DFT results

Pb2Sn2Se2STe (Pmmm)
functional: HSE
formation energy: -0.43 eV per atom

H2AlCl5 (P1)
functional: SG4
remark: doubtful: it includes the strain energy of another functional's geometry
formation energy: -0.96 eV per atom

Al2GaBSb4 (Amm2)
functional: PET-OMAD-S (machine-learned potential)
formation energy: 0.11 eV per atom

AlPtNb (F-43m)
functional: GGA-PBEsol
formation energy: -0.67 eV per atom

NiIrCa2 (R3m)
functional: HSE06+D3(BJ)
formation energy: -0.08 eV per atom

Zn2MgSr (R-3m)
functional: r²SCAN
formation energy: -0.17 eV per atom

ZnHgCd2Te4 (Pm)
functional: AM05
remark: doubtful: it includes the strain energy of another functional's geometry
formation energy: -0.34 eV per atom

dinickel germanide (Ni2Ge) (Pmmn)
functional: DFT-LDA
remark: doubtful: it includes the strain energy of another functional's geometry
formation energy: -0.27 eV per atom
observed: Ni2Ge (Pnma): formation enthalpy = -26.3 kcal/mol (298 K)

InScGd2O (P4/mmm)
functional: BEEF-vdW
remark: not the ground state
formation energy: -1.41 eV per atom

Mo3S4Se2 (P3m1)
functional: r2SCAN+rVV10
formation energy: -0.68 eV per atom

PbMgSnS3 (Imm2)
functional: revTPSS
formation energy: -0.81 eV per atom

ZnAg2AsS4 (I-42m)
functional: PET-OMAD-S (machine-learned potential)
formation energy: -0.18 eV per atom

Mn2Fe2InGa3 (Fmmm)
functional: MS-PBEl
remark: not the ground state; doubtful: it includes the strain energy of another functional's geometry
formation energy: -0.07 eV per atom

Zn2Pb2S3Se (P3m1)
functional: r²SCAN
formation energy: -0.65 eV per atom

AlGa2InAs4 (R3m)
functional: vdW-DF3-opt1
formation energy: -0.34 eV per atom

W3VSe7Te (P3m1)
functional: rVV10
formation energy: -0.43 eV per atom

VCoSi (P-62m)
functional: HSE
remark: doubtful: it includes the strain energy of another functional's geometry
formation energy: -0.54 eV per atom

Co2BaB2 (I4/mmm)
functional: MS2
remark: doubtful: it includes the strain energy of another functional's geometry
formation energy: -0.13 eV per atom

Ti3Sb (Pm-3n)
functional: r2SCAN+D3(BJ)
formation energy: -0.47 eV per atom

Sr2NaKBr6 (R3)
functional: PBEsol+D3(BJ)
remark: doubtful: it includes the strain energy of another functional's geometry
formation energy: -2.17 eV per atom

ordered Mg0.8Zn0.2S (R3m)
functional: PET-MAD-S 1.6 (machine-learned potential)
formation energy: -1.54 eV per atom

Zn2AlGa3O8 (R-3m)
functional: GGA-PBEsol
formation energy: -2.06 eV per atom

AlIrNb6 (Pm-3)
functional: DFT-LDA
formation energy: -0.33 eV per atom

Au2MgBa (R-3m)
functional: DFT-LDA
formation energy: -0.68 eV per atom

VPb2O4 (I4/mmm)
functional: r²SCAN
formation energy: -1.78 eV per atom

Ni2CoFe3 (Pmmm)
functional: PET-OMat-S (machine-learned potential)
formation energy: -0.02 eV per atom

AlCuNiZr (F-43m)
functional: GGA-PBEsol
formation energy: -0.52 eV per atom

ZnAu2SiSe2Te2 (C2)
functional: AM05
formation energy: -0.02 eV per atom

Ga4YSr (I-4m2)
functional: SevenNet-0 (machine-learned potential)
formation energy: -0.55 eV per atom

Y4AsN3 (Pm-3m)
functional: optB86b-vdW
formation energy: -1.47 eV per atom

Sc3GaSe4Te2 (C2)
functional: PET-OMAD-S (machine-learned potential)
formation energy: -1.17 eV per atom

ordered PbGe0.25Sn0.75 (Amm2)
functional: DFT-LDA
formation energy: 0.15 eV per atom